DFT results

KGeO6I (P312), +2.4% uniaxial strain along [1-100] / DFT (r2SCAN) / lowest optical phonon at the zone centre (negative if imaginary): 106.0 cm⁻¹ / mean electronic relative permittivity: 2.920 / long-wavelength refractive index (mean over directions): 1.709
C2F6O3 (P-1), under 4.5 GPa pressure / rVV10 / lowest optical phonon at the zone centre (negative if imaginary): 59.12 cm⁻¹
Nb2Ag (I4/mmm) / PET-OMAD-S (machine-learned potential) / lowest optical phonon at the zone centre (negative if imaginary): 109.3 cm⁻¹
Tl2ZrF6 (P-3m1), under 2.5 GPa pressure / DFT (PBEsol) / lowest optical phonon at the zone centre (negative if imaginary): 44.15 cm⁻¹ / mean electronic relative permittivity: 3.237 / long-wavelength refractive index (mean over directions): 1.799 / birefringence (extraordinary less ordinary index): -0.045
C49 HfSi2 (Cmcm) / DFT (PBEsol) / lowest optical phonon at the zone centre (negative if imaginary): 115.4 cm⁻¹
Pd2PtCu (P4/mmm), using the Pd2PtAu cell parameters / hybrid DFT (HSE06) / lowest optical phonon at the zone centre (negative if imaginary): 79.58 cm⁻¹
Ta5Mo (P-3m1) / SevenNet-0 (machine-learned potential) / lowest optical phonon at the zone centre (negative if imaginary): 69.09 cm⁻¹
Cd2AlBiO6 (R3) / DFT (r2SCAN) / lowest optical phonon at the zone centre (negative if imaginary): 87.52 cm⁻¹
W3VCN (Imm2), (010) plane strained biaxially by +3% / DFT (PBEsol) / lowest optical phonon at the zone centre (negative if imaginary): 78.14 cm⁻¹
InGaSe2 (I4/mcm), using the InGaTe2 cell parameters / DFT (r2SCAN) (remark: doubtful) / lowest optical phonon at the zone centre (negative if imaginary): -48.63 cm⁻¹
LuCuCd (P63/mmc) / PET-MAD-S 1.6 (machine-learned potential) / lowest optical phonon at the zone centre (negative if imaginary): 61.54 cm⁻¹
Si3Se4 (Pbam) / DFT (PBEsol) / lowest optical phonon at the zone centre (negative if imaginary): -30.46 cm⁻¹
Ca2La4CoNi3 (Cm) / DFT (PBEsol) / lowest optical phonon at the zone centre (negative if imaginary): 54.07 cm⁻¹
LiHfPtTl (F-43m) / PET-OMAD-S (machine-learned potential) / lowest optical phonon at the zone centre (negative if imaginary): 121.4 cm⁻¹ / mean lattice thermal conductivity at 300 K: 3.742 W/(m K) / mean lattice thermal conductivity at 300 K with a single isotope of each element: 3.764 W/(m K)
PtGeSi (Imm2) / hybrid DFT (HSE06) / lowest optical phonon at the zone centre (negative if imaginary): -58.07 cm⁻¹
Hg4S3Se (Cm) / Stillinger-Weber (force field) / lowest optical phonon at the zone centre (negative if imaginary): 51.58 cm⁻¹
Ag3SO4F (P-43m), -3% uniaxial strain along [110], other dimensions held / hybrid DFT (HSE06) / lowest optical phonon at the zone centre (negative if imaginary): 36.75 cm⁻¹
Y2RuFeZn (Imm2) / DFT (r2SCAN) / lowest optical phonon at the zone centre (negative if imaginary): 105.6 cm⁻¹
SiSSe (C2/m), under 1 GPa pressure / r2SCAN+D3(BJ) / lowest optical phonon at the zone centre (negative if imaginary): 74.37 cm⁻¹
Sc4P3Se (I4/mmm) / DFT (PBEsol) / lowest optical phonon at the zone centre (negative if imaginary): 122.0 cm⁻¹ / resistivity from phonons at 300 K (in the basal plane): 13.89 μΩ cm / resistivity from phonons at 300 K (along c): 15.49 μΩ cm / electron-phonon coupling constant λ: 0.178 / electrons' mean free path at 300 K: 15.53 nm
Al2ZrO5 (Cmcm) / DFT (PBEsol) / lowest optical phonon at the zone centre (negative if imaginary): 69.00 cm⁻¹ / mean electronic relative permittivity: 3.705 / long-wavelength refractive index (mean over directions): 1.925
SnSi3 (P-6m2) / DFT (r2SCAN) / lowest optical phonon at the zone centre (negative if imaginary): 52.59 cm⁻¹ / mean lattice thermal conductivity at 300 K: 45.40 W/(m K) / lattice thermal conductivity across the c axis at 300 K: 55.28 W/(m K) / lattice thermal conductivity along the c axis at 300 K: 25.62 W/(m K) / mean lattice thermal conductivity at 300 K with a single isotope of each element: 50.76 W/(m K)
wurtzite CdO, +2% axial strain along [1-100] at fixed cross-section / MACE-MPA-0 (machine-learned potential) / lowest optical phonon at the zone centre (negative if imaginary): 57.65 cm⁻¹
NiSn2 (Fm-3m) / DFT (r2SCAN) / lowest optical phonon at the zone centre (negative if imaginary): 146.7 cm⁻¹
Zr2SSeTe2 (P3m1), uniaxial strain ε = -0.5% along [11-20] / rVV10 / lowest optical phonon at the zone centre (negative if imaginary): 23.84 cm⁻¹
Al5Ge3 (P1), using the Si5Ge3 cell parameters / DFT (PBEsol) / lowest optical phonon at the zone centre (negative if imaginary): 15.89 cm⁻¹
InBr2Cl (P1) / r2SCAN+D3(BJ) / lowest optical phonon at the zone centre (negative if imaginary): 58.08 cm⁻¹
La3AuIn2 (P4/mmm) / DFT (PBEsol) / lowest optical phonon at the zone centre (negative if imaginary): 49.50 cm⁻¹
PbVO2H (P4/mmm) / SevenNet-l3i5 (machine-learned potential) (remark: not the ground state; doubtful: it relaxed to a cell whose proportions differ from the given one's by over 8%) / lowest optical phonon at the zone centre (negative if imaginary): -318.4 cm⁻¹
Ba5Se4Te (I4/m), on the lattice of Sr5Se4Te / hybrid DFT (HSE06) / lowest optical phonon at the zone centre (negative if imaginary): 47.36 cm⁻¹
Zr2CuPdAl2 (C2/m) / DFT (PBEsol) / lowest optical phonon at the zone centre (negative if imaginary): 103.4 cm⁻¹
Ga4BP4Sb (R3m), at 6 GPa / DFT (r2SCAN) / lowest optical phonon at the zone centre (negative if imaginary): 38.03 cm⁻¹